DFT results

Task: estimate the r2SCAN result for BeTeO4 in I-4 (remark: without LO-TO splitting).
Answer: top zone-centre optical mode 845 cm-1

Task: estimate the PBEsol result for AlBNSb in R3m (remark: without LO-TO splitting).
Answer: top zone-centre optical mode 806 cm-1

Task: estimate the PBEsol result for L12 Cu3Pt (remark: without LO-TO splitting).
Answer: top zone-centre optical mode 246 cm-1

Q: What does PET-OMat-S (machine-learned potential) give for NaSb in P4/mmm (-1% isotropic strain within the (001) plane) (remark: without LO-TO splitting)?
A: The top zone-centre optical mode is 175 cm-1.

Q: What does PBEsol give for pyrite-type MgTe2 in Pa-3 (remark: without LO-TO splitting)?
A: The top zone-centre optical mode is 227 cm-1.

Task: estimate the PBE result for Ca2ZrTiO6 in P4/mmm (remark: without LO-TO splitting).
Answer: top zone-centre optical mode 792 cm-1

Task: estimate the PBEsol result for YAg in Cmcm (remark: without LO-TO splitting).
Answer: top zone-centre optical mode 162 cm-1

Task: estimate the r2SCAN result for In3AlN4 in Cmmm (remark: without LO-TO splitting).
Answer: top zone-centre optical mode 631 cm-1